Simulation summary

According to r²SCAN, CaMn4Al8 (space group I4/mmm, no. 139) has an average net Bader charge per Ca atom of 1.32 e, an average net Bader charge per Mn atom of -0.84 e and an average net Bader charge per Al atom of 0.26 e.
At the r2SCAN+rVV10 level, KTlBa2I6 (space group R3) shows an average net Bader charge per K atom of 0.83 e, an average net Bader charge per Tl atom of 0.61 e, an average net Bader charge per Ba atom of 1.52 e and an average net Bader charge per I atom of -0.75 e.
According to r²SCAN, HfNbAl (space group Imma, no. 74) has an average net Bader charge per Hf atom of 1.08 e, an average net Bader charge per Nb atom of -0.63 e and an average net Bader charge per Al atom of -0.45 e.
According to r²SCAN, LaHfPd6 (space group P4/mmm, no. 123) has an average net Bader charge per La atom of 1.45 e, an average net Bader charge per Hf atom of 1.84 e and an average net Bader charge per Pd atom of -0.55 e.